{"formula": "Al₃B₅PSb₇", "sg": "Pmm2", "case": "uniaxial strain ε = -2.4% along [100]", "xc": "vdW-DF2", "average DOS within approximately ±0.4 eV of the Fermi level [states/eV per atom]": 0.092}